[DFT-r2SCAN] W₃MgK₄O₁₂ (space group P1̄), (001) face, terminated by half a layer of K, with O beneath, from the bulk band edges: E_vac − E_VBM = 5.96 eV